Simulation summary

Ga₂BaO₄ in P2₁, monoclinic by DFT (r2SCAN) -> algebraically smallest principal piezoelectric strain constant under a polar-axis field -6.6 pC/N, maximum thickness-shear electromechanical coupling coefficient k² 3.9 %, maximum e31,f 0.69 C/m2, highest thin-film figure of merit for energy harvesting (e31,f²/ε) 4.3 GPa